First-principles data

[rev-vdW-DF2] reaction Co(iPr-amd)* → Co(CH3CH(CH2)NC(CH3)NCH(CH3)CH3)* + H* on Co/Si-terminated CoSi(100), iPr-amd: N,N'-diisopropylacetamidinate (remark: this method missed its lab check): forward activation barrier from the adsorbed reactant = 1.00 eV
[PBEsol on HSE06 geometries] aluminum nitride, interstitial H next to an Al vacancy, charge -1, spin 1/2, about Cs symmetry, nucleus: N with 4 Al at 1.89 to 1.90 Å, 2.88 Å from the atom with the most spin (remark: the sign means little, as η is near 1): e²Qq/h (¹⁴N) = 0.10 MHz
[optB88-vdW//rev-vdW-DF2] reaction Al(CH3CH(CH2)CH3)3Cl* + TiCl3* → Al(CH3CH(CH2)CH3)2Cl* + Ti(CH3CH(CH2)CH3)Cl3* on Al-terminated γ-TiAl(110) (remark: this method puts whole depositions too far uphill): reaction energy at infinite separation of the adsorbed species = -0.48 eV
[r²SCAN+rVV10] rock salt AlN with La on 8.33% of the cation sites, stress-free, one quasi-random Al44La4N48 cell (remark: this method missed its lab check): energy referenced to the wurtzite polymorph = 405.9 meV per formula unit
[r²SCAN] Cu [Fm-3m], under a constant hydrostatic pressure of 8 GPa, in tension along [111], other stresses relaxed, stress and strain counted from the hydrostatic state: minimum acoustic wave modulus ρv_min² (7.5% strain in tension) = 12.3 GPa, minimum acoustic wave modulus ρv_min² (10% strain in tension) = 3.7 GPa
[transition-state theory on r²SCAN+rVV10] clean W(110), reaction [C4H10O3P]H* + HfCp2Me2 → [C4H10O3P]Hf(C5H5)2Me* + CH4 (HfCp2Me2 = bis(cyclopentadienyl)dimethylhafnium) at a full inhibitor layer of butylphosphonic acid (bound by BuPO3H2 → PC4H10O3* + ½ H2; 5.4 per nm²), at a gas pressure of 10 Pa, in a 1.48 nm² simulation cell (remark: not checked against measurements; from a constrained structure, not a true saddle; the final products' energy is unknown; with estimated vibrations): log10 of the net rate per site in s⁻¹ at 150 °C, ignoring competing reactions = -53.0, log10 of the net rate per site in s⁻¹ at 250 °C, ignoring competing reactions = -43.7, log10 of the net rate per site in s⁻¹ at 350 °C, ignoring competing reactions = -37.3
[transition-state theory on r²SCAN+rVV10] Nb(110) with 0.8 F per nm² on its terrace, etch step *NbF2 + *F → NbF3(g) (the Nb is an adatom, and takes F from the terrace), 1.23 nm² cell (remark: not checked against measurements; the products lie above the transition state): log10 of the rate coefficient for barrier crossing in s⁻¹ at 25 °C = 0.6, log10 of the rate coefficient for barrier crossing in s⁻¹ at 250 °C = 6.0, log10 of the rate coefficient for barrier crossing in s⁻¹ at 600 °C = 8.9
[r²SCAN] zinc blende GaN with Ca on 8.33% of the cation sites and Ge on 8.33% of the cation sites, stress-free, one quasi-random Ga40Ca4Ge4N48 cell (remark: not checked against measurements): energy referenced to the wurtzite polymorph = 4.6 meV per formula unit
[LAK on r²SCAN geometries] amorphous In-Ga-Zn oxide (In:Ga:Zn = 4:1:1), In atom (bonded to 6 O at 2.07 to 2.49 Å), defect-free, quenched sample 4 (remark: such values missed their lab check, which had only other elements; a learned potential made the glass): ¹¹⁵In NMR quadrupolar coupling parameter C_Q = 217 MHz
[r²SCAN+rVV10] (2×1)-reconstructed Si0.5Ge0.5(100) surface with each dimer atom terminated by one hydrogen atom, etch step (*Si)2(*SiH)Ge(OH) + H2O(g) → (*Si)(*SiH)Ge(OH)2 + *SiH (H2O breaking the Ge-Si back bond), central Ge with r(Ge–O) = 1.81 Å and r(Ge–Si) = 2.40, 2.42, 2.46 Å before reaction, scissile bond 2.42 Å, A_cell = 1.22 nm² (remark: its k-points omit Γ, so the gap may be too wide; one random arrangement of the alloy): HOMO level of the slab before the etch step (E_vac = 0) = -5.10 eV, E_LUMO − E_vac of the slab before reaction = -3.44 eV
[r²SCAN + Boltzmann transport with a constant mean free path] MnP-type platinum monogermanide, r2SCAN-relaxed structure, b < a < c (remark: this method missed its lab check; the mean Hall coefficient's sign depends on the scattering that is assumed; the bands' parts of the mean Hall coefficient nearly cancel, so unequal scattering could change even its sign): weak-field ordinary Hall coefficient at 295 K with the magnetic field along the a axis = -0.009 ×10⁻¹⁰ m³/C, low-field ordinary Hall constant at 295 K for a field applied along the b direction (positive if hole-like) = -3.15 ×10⁻¹⁰ m³/C, low-field ordinary Hall coeff. (295 K, B ∥ c, n-type negative) = 0.108 ×10⁻¹⁰ m³/C, 295 K ordinary Hall coeff. (low field, avg. over directions, − for electrons, + for holes) = -1.02 ×10⁻¹⁰ m³/C
[rev-vdW-DF2] Ir(111) slab with a CN adsorbate layer, supercell area of 1.03 nm²: work function at a coverage of 1.0 per nm² = 6.03 eV, Δq_Bader per adsorbate (mean, negative for electron gain) at 1.0 nm⁻² = -0.50 e, work function at a coverage of 1.9 per nm² = 6.28 eV, Δq_Bader per adsorbate (mean, negative for electron gain) at 1.9 nm⁻² = -0.48 e, work function at a coverage of 3.9 per nm² = 6.70 eV, Δq_Bader per adsorbate (mean, negative for electron gain) at 3.9 nm⁻² = -0.45 e
[ωB97M-V/C-PCM//B3LYP-D4] aqueous cleavage of the Sb-O bond of Sb(OH)2-OSb(OH)2 (a cluster model of the native oxide of a III-V compound of Sb) by HF, 3 additional explicit water molecules, 1 M etchant, associative mechanism (remark: this method missed its lab check; in ωB97M-V/SMD it lies below a neighboring minimum, so is no barrier from that side): Gibbs energy change at 25 °C on going from the separated reactants to transition state 1 (Sb-F formation accompanied by 2 H transfers) = 25.0 kJ/mol
[r²SCAN] amorphous Ga-Zn oxide (Ga:Zn = 5:1), Ga atom (bonded to 4 O at 1.82 to 1.86 Å) (the highest in coupling of 3 such), defect-free, quenched sample 1 (remark: such values missed their lab check; a learned potential made the glass): nuclear quadrupole coupling constant C_Q of ⁷¹Ga = 10.0 MHz, asymmetry η_Q of the quadrupole coupling tensor = 0.39
[r²SCAN+rVV10//rev-vdW-DF2] dissociation of adsorbed CH2CH into C2H2* and H* on Si-terminated t-MoSi2(112) (tetragonal) (remark: the same calculation in rev-vdW-DF2 missed its lab check; the surface itself rearranges): forward activation barrier from the adsorbed reactant = 1.47 eV
[r²SCAN] C54 TiSi2(001) with one adsorbed Si atom per cell, 157 Å² surface cell, with a the shortest axis and c the longest (remark: not checked against measurements; the bare face reconstructs in this cell): share of surface-reflected electrons that conserve k∥ = 0.63, proportion of electrons scattered into another band on reflection = 0.34
[RPBE ΔSCF on r²SCAN+rVV10 geometries] Ru(0001)-(2×2) with 0.25 ML of O in hcp sites, surface Ru atom (bonded to O and 9 Ru, and to S of the adsorbate; 1.1 Å below the adsorbate-free surface's top heavy atom; one of 2 alike) beside reacted SOCl2 (split into OS (on Ru) and 2 × Cl (on Ru)), coverage 0.99 × 10¹⁴ cm⁻² (remark: other products may be lower): Ru 3d5/2 core-level binding energy (CLBE, Fermi-level reference, aligned to one measured peak) = 280.08 eV, ΔBE(Ru 3d5/2) vs. the substrate peak = 0.09 eV
[HSE06 on r²SCAN geometries] a-InGaZnO4 (low density, 4.75 g/cc), H atom (neighbours Ga at 1.58 Å (which has 3 O), Zn at 1.96 Å (3 O); nearest O at 2.79 and 2.85 Å) at an O vacancy holding one H (charge -1; as H on metal; the missing O was bonded to 1 In, 1 Ga and 1 Zn; nearest metals Zn at 1.6 Å, Ga at 2.0 Å, In at 2.5 Å, Ga at 3.2 Å and Zn at 3.7 Å) (remark: such values missed their lab check, which had only other elements; a learned potential made the glass; metals trap two of the electrons, and in HSE06 such forms are almost never as stable as charge +1): C_Q(²H) = 0.086 MHz, asymmetry η_Q of the quadrupole coupling tensor = 0.08
[DD-PBE0 on HSE06 geometries] monoclinic hafnium oxide [No. 14], interstitial N next to interstitial H, charge +1, spin 1/2, about C1 symmetry, nucleus: N with 1 H at 1.05 Å, 1 O at 1.35 Å and 4 Hf at 2.18 to 2.83 Å, part of the defect and with the most spin (remark: this charge is never the stable one): isotropic ¹⁴N hfcc = 29.7 MHz, nitrogen-14 anisotropic hyperfine parameter (A∥ − a)/2 = 38.2 MHz, spin density integrated over the atom's Voronoi cell = 0.622 electrons
[r²SCAN] CuAu-ordered GaAlAs2 [P-4m2], interstitial P, an ordered alloy: net atomic charge of P from Bader analysis, defect charge state +1 = -0.47 e, net atomic charge of P from Bader analysis, defect charge state 0 = -1.16 e, net atomic charge of P from Bader analysis, defect charge state -1 = -1.26 e
[r²SCAN] amorphous In-Ga-Zn-O (In:Ga:Zn = 3:2:1), O atom (neighbours Zn at 2.03 Å (which has 4 O), In at 2.19 Å (4 O), In at 2.21 Å (5 O), In at 2.23 Å (5 O); 3.51 Å from the defect) at an O vacancy (charge +1; the missing O was bonded to 3 In; nearest metals In at 2.1 Å, In at 2.2 Å, In at 2.3 Å, Ga at 3.0 Å and Ga at 3.4 Å) (remark: not checked against measurements; a learned potential made the glass; it may ionize in a larger cell; this form is never the stable one in HSE06): ¹⁷O isotropic hyperfine coupling constant = -58.0 MHz, ¹⁷O hyperfine coupling A_xx (smallest-magnitude principal value) = -51.1 MHz, ¹⁷O HFC tensor principal value of intermediate magnitude = -51.3 MHz, principal value of A(¹⁷O) with the largest magnitude = -71.6 MHz
[B2GP-PLYP-D3(BJ)//ωB97X-D3(BJ)] the gas-phase ion-pair formation e⁻ + CHClI → CHCl⁺ + I⁻ + e⁻ (remark: not checked against measurements): thermochemical reaction threshold ΔE(0 K) = 8.51 eV
[r²SCAN + transition-state theory with r²SCAN vibrations] Al adatom on Al/Cu-terminated D513 Cu2Al3(10-10), bulk-truncated surface, most stable termination (remark: this method missed its lab check on pure metals' adatoms; this ideal face wouldn't be stable in equilibrium): log10 of the defect diffusivity perpendicular to [010] in cm²/s at 300 °C = -8.0
[ωB97M-V/SMD//B3LYP-D4 with no outer waters] aqueous-phase [NbO(OH)3(H2O)2], six-coordinate, distorted octahedral, singlet spin state: highest occupied molecular orbital (HOMO) energy = -10.739 eV, LUMO energy (may be a diffuse state) = 0.610 eV, ΔG_solv (implicit solvent) = -180.0 kJ/mol, electric dipole moment (μ) = 14.26 D